Q: What does G0W0@ωB97X-D3(BJ)//ωB97X-D3(BJ) give for gaseous Co(CO)2(NO)(NMe3) (name: dicarbonyl(nitrosyl)(trimethylamine)cobalt) (remark: not checked against measurements; spin-contaminated)?
A: The EB of occupied level 19 (numbered from the HOMO, degenerate levels grouped) is 15.7 eV, the EB of occupied level 20 (numbered from the HOMO, degenerate levels grouped) is 16.3 eV, the EB of occupied level 21 (numbered from the HOMO, degenerate levels grouped) is 16.8 eV, the EB of occupied level 22 (numbered from the HOMO, degenerate levels grouped) is 17.3 eV, the EB of occupied level 23 (numbered from the HOMO, degenerate levels grouped) is 18.8 eV and the EB of occupied level 24 (numbered from the HOMO, degenerate levels grouped) is 19.0 eV.

Task: estimate the G0W0@ωB97X-D3(BJ)//ωB97X-D3(BJ) result for gaseous Si(OMe)3(OPh) (name: trimethoxy(phenoxy)silane).
Answer: EB of occupied level 19 (numbered from the HOMO, degenerate levels grouped) 17.5 eV, EB of occupied level 20 (numbered from the HOMO, degenerate levels grouped) 18.2 eV and EB of occupied level 21 (numbered from the HOMO, degenerate levels grouped) 19.9 eV

Task: estimate the G0W0@ωB97X-D3(BJ)//ωB97X-D3(BJ) result for gaseous AlH2(NEtMe2) (name: (ethyldimethylamine)dihydridoaluminium) (remark: not checked against measurements).
Answer: EB of occupied level 19 (numbered from the HOMO, degenerate levels grouped) 22.2 eV, EB of occupied level 20 (numbered from the HOMO, degenerate levels grouped) 23.9 eV, EB of occupied level 21 (numbered from the HOMO, degenerate levels grouped) 25.0 eV and EB of occupied level 22 (numbered from the HOMO, degenerate levels grouped) 29.8 eV

Q: What does G0W0@ωB97X-D3(BJ)//ωB97X-D3(BJ) give for gaseous Rh(PF3)3 (name: tris(trifluorophosphine)rhodium) (remark: not checked against measurements)?
A: The EB of occupied level 19 (numbered from the HOMO, degenerate levels grouped) is 22.7 eV, the EB of occupied level 20 (numbered from the HOMO, degenerate levels grouped) is 38.4 eV and the EB of occupied level 21 (numbered from the HOMO, degenerate levels grouped) is 39.9 eV.